Simulation summary

Nd3FeO6 [Cmc21]
functional: DFT-r2SCAN
remark: 4f moments left out; the magnetic order is undecided
largest atomic moment: 3.63 μB
magnetisation: 0.39 T
lead of parallel spins over the best other order: 1 meV per magnetic atom

Al2Mo [P6_222, No. 180], (21-31)-oriented surface
functional: DFT-r2SCAN
surface energy: 1.8 J/m2

Ag2CuAsO4 [P1]
functional: DFT-r2SCAN
volume: 13 Å³/atom

AgCoZr4 [P4/mmm, No. 123], (001)-oriented surface
functional: DFT-r2SCAN
work function: 4.0 eV